Task: estimate the PET-OMat-S (machine-learned potential) result for Ir4CoPtNi2 [P-4m2, #115] (1/1 superlattice).
Answer: mean atomic volume 13 Å³/atom

Q: What does r2SCAN give for PbZr3 [I4/mmm, #139]?
A: The mean atomic volume is 23 Å³/atom.

Q: What does SevenNet-0 (machine-learned potential) give for Li2SiS3 [Cc, #9]?
A: The mean atomic volume is 20 Å³/atom.

Task: estimate the rev-vdW-DF2 result for ZrVTe4 [P-3m1, #164] (1/1 superlattice).
Answer: mean atomic volume 27 Å³/atom